DFT results

Within PBEsol, Sn3Pd8 in No. 12 (+4.5% uniaxial strain along [100], other dimensions held) is found to have a calculated band gap E_g of 0.00 eV. Zr6CSn in No. 148 was studied in PBEsol, where its calculated band gap E_g equals 0.00 eV. Pd6AuCu2Sn3 in Pmmm (-1.5% biaxial strain in the (010) plane) was studied in HSEsol+SOC, where its calculated band gap E_g equals 0.00 eV. Within WC, CuNiY in No. 51 is found to have a calculated band gap E_g of 0.00 eV. Ti2BN in No. 63 (+3% uniaxial strain along [010], other dimensions held) was studied in r2SCAN-L, where its calculated band gap E_g equals 0.00 eV. MoSr2O5 in No. 107 (on the lattice of Ba2MoO5) was studied in HSE06, where its calculated band gap E_g equals 4.84 eV. Fe5Nb4Sc in No. 123 (+1.2% uniaxial strain along [100]) was studied in r2SCAN, where its calculated band gap E_g equals 0.00 eV. SrBaAs in I4/mmm was studied in HSE06, where its calculated band gap E_g equals 0.00 eV.